DFT results

1. amorphous Ga-Zn oxide (Ga:Zn = 1:5), Zn atom (bonded to 4 O; 2.59 Å from the defect) at interstitial H (charge +1; as a hydroxyl; nearest metals Zn at 2.4 Å, Ga at 2.5 Å, Zn at 2.6 Å, Zn at 2.6 Å and Zn at 2.8 Å): HSE06 on r²SCAN geometries (remark: such values missed their lab check; a learned potential made the glass; includes a lasting rearrangement of the glass) quadrupole coupling C_Q of ⁶⁷Zn -19.4 MHz
2. amorphous In-Ga-Zn oxide (In:Ga:Zn = 2:1:3), Zn atom (bonded to 4 O at 1.93 to 2.03 Å), defect-free, quenched sample 5: LAK on r²SCAN geometries (remark: such values missed their lab check; a learned potential made the glass) quadrupole coupling C_Q of ⁶⁷Zn 15.4 MHz
3. amorphous In-Zn-O with In:Zn = 1:5, Zn atom (bonded to 3 O and 1 H; to 4 O without the defect; 1.67 Å from the defect) at interstitial H (charge -1; as H on metal; nearest metals Zn at 1.6 Å, Zn at 1.7 Å, Zn at 2.9 Å, Zn at 3.2 Å and Zn at 3.2 Å): DFT (r2SCAN) (remark: such values missed their lab check; a learned potential made the glass; usually not the lowest form at this charge; includes a lasting rearrangement of the glass) quadrupole coupling C_Q of ⁶⁷Zn -14.7 MHz, field-gradient asymmetry η 0.64
4. a-InGaZnO (In:Ga:Zn = 5:1:6), Zn atom (bonded to 4 O; 3.50 Å from the defect) at an O vacancy with one H 2.5 Å away (charge -1; as H on metal; the missing O was bonded to 2 In and 2 Zn; the metals nearest to the vacant site are In at 1.6 Å, In at 1.9 Å, In at 2.5 Å, Zn at 2.5 Å and Zn at 2.8 Å): DFT (r2SCAN) (remark: such values missed their lab check; a learned potential made the glass; it may ionize in a larger cell; metals trap two of the electrons, and in HSE06 such forms are almost never as stable as charge +1; includes a lasting rearrangement of the glass; the sign means little, as η is near 1) quadrupole coupling C_Q of ⁶⁷Zn 10.4 MHz, field-gradient asymmetry η 0.98